Simulation summary

Q: What does r2SCAN give for the (110) surface of Sc2SiS (Cmcm) (ending in Sc over S, Sc and Si)?
A: The surface energy is 1.56 J/m².

Task: estimate the r2SCAN+rVV10 result for the (010) surface of Ba8IrO2 (C2/m) (ending in 2 Ba over Ba4IrO2).
Answer: surface energy 0.30 J/m²

Task: estimate the r2SCAN result for the (001) surface of BaPtCd2 (Cmcm) (ending in Cd over BaPt).
Answer: surface energy 0.68 J/m²

Task: estimate the r2SCAN+rVV10 result for Cd3BeSe4(100) (#215) (terminated by a half-occupied layer of Cd, with 2 Se beneath).
Answer: surface energy 0.65 J/m²